DFT results

non-crystalline Al2Sc, melt-quenched
functional: PBEsol
remark: a learned potential made the glass
DOS(EF): 0.66 states/(eV atom)
energy above the Fd-3m crystal: 0.209 eV/atom

layered hexagonal (held flat) Al0.75Sc0.25N with Ge on 18.8% of the cation sites and compensating vacancies on 6.25% of the cation sites, stress-free, one quasi-random Al24Sc12Ge9N48 cell
functional: r2SCAN+rVV10
remark: not checked against measurements
cell length a: 3.401 Å
unit-cell parameter c: 4.322 Å

the reaction SiHBr2* → SiHBr* + Br* on Si-terminated NbSi2(10-12)
functional: RPBE//rev-vdW-DF2
remark: no saddle, as the path falls straight to the products
barrier along the proposed path, relative to the adsorbed reactant: 0.10 eV

monoclinic HfO2 in #14, Mo_i center, net spin 1 μB at charge +3 and 2 μB at charge +2, in a metastable form at charge +3
functional: HISS
remark: the host also self-traps holes; such values missed their lab check
emission FWHM at 0 K for hole capture in charge state +2: 0.54 eV